DFT results

[DFT (r2SCAN)] ZrPdSb (space group Pnma), (112)-oriented surface: γ_surf = 1.16 J/m^2
[DFT (r2SCAN)] C14 Laves phase MgZn2, (20-23)-oriented surface: γ_surf = 1.03 J/m^2
[DFT (r2SCAN)] ordered Ta0.5Nb0.5 (space group Cmmm), (010)-oriented surface: γ_surf = 2.56 J/m^2
[r2SCAN+rVV10] SrAg2GeS4 (space group Ama2), (001)-oriented surface: γ_surf = 0.47 J/m^2
[DFT (r2SCAN)] orthorhombic BiTaO4, (001)-oriented surface: γ_surf = 0.94 J/m^2
[DFT (r2SCAN)] ScInAl2O6 (space group P-3m1), (10-12)-oriented surface: γ_surf = 1.49 J/m^2
[DFT (r2SCAN)] Ca3CdO4 (space group Pm-3m), (310)-oriented surface: γ_surf = 1.10 J/m^2
[r2SCAN+rVV10] As4Se3S3 (space group Cm), (102) surface: γ_surf = 0.25 J/m^2
[DFT (r2SCAN)] CaLu2Rh2GeSi2 (space group Cmcm), (001) surface: γ_surf = 1.17 J/m^2
[DFT (r2SCAN)] Ca2Lu3GaSi2O12 (space group I41/acd), (001) surface (remark: may be polar): γ_surf = 1.93 J/m^2
[DFT (r2SCAN)] fluorite-type MgF2 (space group Fm-3m), (111)-oriented surface: γ_surf = 0.46 J/m^2
[DFT-PBEsol] Ag4Cd2Al3 (space group R-3m), (0001)-oriented surface: γ_surf = 0.58 J/m^2
[DFT (r2SCAN)] Ag3Ga2(AsO4)3 (space group Ia-3d), (110)-oriented surface: γ_surf = 1.26 J/m^2
[r2SCAN+U] Mg2Ni2Ta2O9 (space group Pbcn), (101)-oriented surface: γ_surf = 1.44 J/m^2
[DFT (r2SCAN)] Zr34Mo2O37 (space group Amm2), (001)-oriented surface: γ_surf = 1.58 J/m^2
[DFT (r2SCAN)] Ta6NiOs (space group Pm-3), (312)-oriented surface, NSP calculation: γ_surf = 3.00 J/m^2
[DFT (r2SCAN)] CaIrGe3 (space group Pm-3n), (211)-oriented surface: γ_surf = 1.07 J/m^2
[DFT (r2SCAN)] ZnGaAlO4 (space group Imma), (110)-oriented surface: γ_surf = 1.50 J/m^2
[DFT (r2SCAN)] FeTaO4 (space group P2/c), (011)-oriented surface: γ_surf = 1.08 J/m^2
[DFT (r2SCAN)] Ni10Al7Bi (space group I4/mmm), (001)-oriented surface, NSP calculation: γ_surf = 0.12 J/m^2
[DFT (r2SCAN)] Na3Li4SrAg2Mg2Te8 (space group Pm), (10-2)-oriented surface: γ_surf = 0.33 J/m^2
[DFT (r2SCAN)] Hg4Ge23 (space group Pm-3n), (111)-oriented surface (remark: may be polar): γ_surf = 0.85 J/m^2
[r2SCAN+rVV10] Mo4N3 (space group Imm2), (001)-oriented surface: γ_surf = 2.89 J/m^2
[r2SCAN+rVV10] (CO2)(TeF6) (space group Cmmm), (201)-oriented surface: γ_surf = 0.13 J/m^2
[DFT (r2SCAN)] KGdO2 (space group R-3m), (10-14) surface: γ_surf = 0.63 J/m^2
[DFT (r2SCAN)] Mn3Al (space group I4/mmm), (112)-oriented surface: γ_surf = 1.68 J/m^2
[DFT (r2SCAN)] NiPt3Al4 (space group R3), (11-20) surface, no spin: γ_surf = 1.97 J/m^2
[DFT (r2SCAN)] Tl2SiO5 (space group C2/c), (11-1)-oriented surface: γ_surf = 0.74 J/m^2
[DFT (r2SCAN)] BiAs3O9 (space group Cc), (111) surface (remark: may be polar): γ_surf = 0.56 J/m^2
[DFT (r2SCAN)] Ca3SnTe4 (space group Pm-3m), (100)-oriented surface: γ_surf = 0.32 J/m^2
[r2SCAN+rVV10] Rb2Na (space group P6_3/mmc), (10-13)-oriented surface (remark: perhaps lowered by a distortion): γ_surf = 0.11 J/m^2
[DFT (r2SCAN)] Ta2Te2O9 (space group Pbcn), (100)-oriented surface: γ_surf = 0.46 J/m^2